Formula, Space group, System, Theory, Remark, Result
GaVC2, R3m, -, DFT-PBE, -, calculated widest gap near the Fermi level 0.545 eV; calculated gap between filled and empty levels 0.545 eV
AlInSb2, "Pmm2, No. 25", "Hf-for-In substitution, 1 out of 8", DFT-PBE, doubtful, substitution energy -0.3 eV
SnCO4(100), "I-4, No. 82", t_film = 7.3 Å, DFT-PBE, -, mean distance to the nearest neighbour 1.502 Å; distance between the film's outermost nuclei 5.452 Å; shortest distance between two atoms 1.341 Å
PdCoSi2, "P2_1, No. 4", -, DFT-PBEsol, -, formation energy -0.5 eV/atom